DFT results

When In replacing Mg (In_Mg) in SnCu₄Mg in F-43m (site fraction 1/4) is calculated with PBEsol, the ΔE_sub is 0.8 eV.
We ran PBE on the (100) surface of HfZrO4 in P21 (10.1 Å film) (remark: doubtful: it includes the strain energy of another functional's geometry) and found that its surface energy σ is 1.7 J/m^2.
We ran PBEsol on Ga₃InCd₂O₈ in R-3m and found that its c44 is 46.70 GPa, its maximum zone-centre phonon frequency ω_max of the modelled cell is 656.5 1/cm, its Hill-averaged Poisson ratio is 0.349, its longitudinal sound velocity v_l (polycrystalline) is 5.911 km s⁻¹, its polycrystalline transverse sound velocity is 2.848 km s⁻¹ and its Debye temperature from elastic constants is 415.6 K.
We ran MACE-MPA-0 (machine-learned potential) on NbAl₄HfC₆ in C2/m and found that its bulk modulus is 171 GPa.
When the (111) surface of Rh in Fm-3m (4.4 Å film) is calculated with SevenNet-l3i5 (machine-learned potential), the surface energy σ is 1.7 J/m^2.
When a neutral Nb vacancy defect (Vac_Nb) in NbTa₂N₃ in Pmc2₁ (24-atom host supercell, chemical potentials taken from the elemental phases) is calculated with optB88-vdW (remark: doubtful: it includes the strain energy of another functional's geometry), the formation enthalpy is 4.2 eV.
When Ta replacing Zr (Ta_Zr) (site 1 of 2) in Zr₃HfO₈ in I-42m (site fraction 1/12) is calculated with PBE (remark: doubtful: it includes the strain energy of another functional's geometry), the ΔE_sub is 3.3 eV.
We ran LAK on Al₂AsSb(11-20) surface in R3m (6.3 Å thin film) and found that its E_vac − E_VBM is 5.3 eV.
When Ni₂Pt₂Fe(10-11) surface in R-3m (4.6 Å thin film) is calculated with PBEsol, the net magnetization is 0.9 Bohr magnetons per atom.
When CoMn in P-6m2 is calculated with PBEsol, the mean atomic volume is 10 Å^3/atom.
We ran PBEsol on WTiSi₄ in F222 and found that its a is 4.654 Å, its cell length b is 8.203 Å and its cell parameter along the c axis is 8.537 Å.
We ran PBEsol on Cd replacing Cu (Cd_Cu) in GaCuI₄ in I-4 (site fraction 1/5) (remark: doubtful) and found that its ΔE_sub is 0.4 eV.